DFT results

PET-OMat-S (machine-learned potential) run on Ta2ReMoP4 (P3m1) finished: isotropic shear modulus μ (Hill approximation) = 119.9 GPa, VRH Young's modulus = 302.3 GPa, elastic modulus C11 = 298.7 GPa, elastic modulus C12 = 138.5 GPa, elastic modulus C13 = 145.5 GPa, elastic modulus C33 = 482.0 GPa